First-principles data

orthorhombic TiSiC2 [Pmm2, No. 25] was studied in rev-vdW-DF2, where its density of states within about 0.2 eV of the Fermi level equals 0.398 states/eV per atom and its mean Fermi velocity equals 4.678 10⁵ m/s.

Within PBE, hexagonal Ti3Pd3GeSi2 [P-62m, No. 189] is found to have a density of states within about 0.2 eV of the Fermi level of 0.544 states/eV per atom.

tetragonal Ru2PtNi [P4mm, No. 99] (ε_biax = +2.4% in the (001) plane) was studied in r2SCAN, where its density of states within about 0.2 eV of the Fermi level equals 1.253 states/eV per atom, its mean Fermi velocity equals 3.693 10⁵ m/s, its energy relative to the unstrained cell equals 17.02 meV/atom and its mean in-plane stress, positive in tension equals 8.463 GPa.

Experimentally, Ni (Fm-3m) has an ordered moment of 0.6 μB (fcc, for Ni, 0 K, neutron diffraction). Within PBE, Ni [Fm-3m] is found to have a density of states within about 0.2 eV of the Fermi level of 1.660 states/eV per atom, a mean Fermi velocity of 2.868 10⁵ m/s, a spin polarisation near the Fermi level of -79.17 % and a largest spin moment on one atom of 0.722 μB.

monoclinic Au4InSn [C2, No. 5] was studied in LDA, where its density of states within about 0.2 eV of the Fermi level equals 0.308 states/eV per atom.

Within LDA, LiLaVAs2 [Pmmm] (+1.2% biaxial strain in the (100) plane) is found to have a density of states within about 0.2 eV of the Fermi level of 0.691 states/eV per atom, a spin polarisation near the Fermi level of 24.25 % and a largest spin moment on one atom of 1.572 μB.

trigonal HgS [P3121, No. 152] (at a pressure of 4 GPa) was studied in optB88-vdW, where its density of states within about 0.2 eV of the Fermi level equals 0.433 states/eV per atom.

Within SCAN, EuTiO3 [Pm-3m] (remark: doubtful) is found to have a density of states within about 0.2 eV of the Fermi level of 0.564 states/eV per atom and a spin polarisation near the Fermi level of 74.09 %.